Simulation summary

Heusler Co2ZrSn (#225); r²SCAN; ρ: 8.87 g/cm³; energy relative to competing phases: -39 meV/atom; cohesive energy of the solid: 5.00 eV/atom; Fermi-level density of states: 0.19 per eV per atom [experimental value: density = 8.99 g/cm³ (AlCu2Mn type, X-ray density)]
CaNiIn2O5 (#55); r²SCAN+U; formation energy: -2.0 eV/atom
Ca3IrO5 (#15); r²SCAN; calculated minimum direct energy gap: 0.23 eV
Li2CrNbV2O8 (#15); r²SCAN+U (remark: the magnetic order is undecided); highest magnetic moment on any atom: 2.41 Bohr magnetons; magnetization: 0.08 T; min(E_non-FM) − E_FM: -22 meV per magnetic atom
Cu3Fe3Se8 (#166); r²SCAN; volume per atom: 19 Å³/atom
CuAl2SbO6 (#1); r²SCAN+rVV10; volume per atom: 10 Å³/atom
La2Th3(10-17) surface (#166); r²SCAN+rVV10; surface energy: 1.1 J m-2
In2GePo (I-42d), (102) surface; r²SCAN+rVV10; surface energy: 0.6 J m-2
MnZr2S4 (#227); r²SCAN; highest magnetic moment on any atom: 4.00 Bohr magnetons; magnetization: 0.32 T; absolute value of the spin polarization at E_F: 16 %; min(E_non-FM) − E_FM: 15 meV per magnetic atom
SrCuS2O6 (#2); r²SCAN; formation energy: -1.8 eV/atom
nickel(II) chromate (#63); r²SCAN; formation energy: -1.7 eV/atom
Mg2NbN3 (#15); r²SCAN, harmonic; min. optical phonon freq. at Γ (DFT-r2SCAN, neg. if imag.): 132 cm-1; r2SCAN frequency of the highest-lying Γ phonon before the LO-TO correction: 795 cm-1; softest cell-doubling zone-boundary phonon in r2SCAN (imaginary frequencies given as negative): 92 cm-1; r2SCAN most negative phonon frequency (0 if no imaginary modes): 0 cm-1; r²SCAN maximum phonon frequency ω_max: 845 cm-1; phonon DOS centroid (r2SCAN): 411 cm-1
CoPd5Te (#123), double counting: fixed, bands: pbesol, kelvin: 600; PBEsol+DMFT at 600 K with a fixed double counting, paramagnetic; E_g (DMFT, paramagnetic): 0.0 eV; largest long-lived local moment along one axis in paramagnetic DMFT: 1.93 Bohr magnetons; max. local √⟨m_z²⟩ (DMFT): 2.02 Bohr magnetons
anhydrous calcium sulfate (#147); r²SCAN; ρ: 2.24 g/cm³; energy relative to competing phases: 120 meV/atom; cohesive energy of the solid: 5.01 eV/atom [experimental value: CaSO4 (Cmcm): density = 2.96 g/cm³ (anhydrous), cohesive energy = 2887.8 kJ/mol (298 K, standard enthalpy of atomisation)]
Li3Mn8Al5 (#221); r²SCAN; magnetic moment per atom: 0.0 Bohr magnetons per atom
Be2O(CN2) (#115); r²SCAN; magnetic moment per atom: 0.0 Bohr magnetons per atom
Be3AlCrVO8 (#11); r²SCAN+U; highest magnetic moment on any atom: 2.41 Bohr magnetons; magnetization: 0.00 T; min(E_non-FM) − E_FM: -3.7 meV per magnetic atom
Ca5P3 (#12); r²SCANh; volume per atom: 25 Å³/atom
SnMoO4 (#15); HSE06; calculated minimum direct energy gap: 2.85 eV
Cu3MgGe2O8 (#96); r²SCAN+U; B_0: 155 GPa
CaNiScO4 (#19); r²SCAN+U (remark: the magnetic order is undecided); magnetic moment per atom: 0.0 Bohr magnetons per atom
ZnHfRuO6 (#150); r²SCAN; volume per atom: 11 Å³/atom
PdTaBO6 (#2); r²SCAN; volume per atom: 10 Å³/atom
Lu2NiO4 (#62); r²SCAN+U (remark: the magnetic order is undecided); highest magnetic moment on any atom: 1.68 Bohr magnetons; magnetization: 0.00 T; min(E_non-FM) − E_FM: 0.0 meV per magnetic atom
AlMoO3(PO4) (#4); r²SCAN+rVV10; calculated minimum direct energy gap: 3.86 eV
Ni9N (#123); r²SCAN; ρ: 8.73 g/cm³; energy relative to competing phases: 66 meV/atom; cohesive energy of the solid: 4.60 eV/atom; Fermi-level density of states: 1.21 per eV per atom
AgGaSn2Bi4 (#8); r²SCAN+rVV10; formation energy: 0.0 eV/atom
CoMnO2 (#31); r²SCAN; B_0: 84 GPa
La2MgPtSe5 (#14); r²SCAN+rVV10; formation energy: -1.6 eV/atom
CsTe3I (#4); r²SCAN; formation energy: -0.7 eV/atom
Ta2Nb6Ge (#148); r²SCAN; volume per atom: 18 Å³/atom
CoGeS4 (#10); r²SCAN+rVV10; magnetic moment per atom: 0.0 Bohr magnetons per atom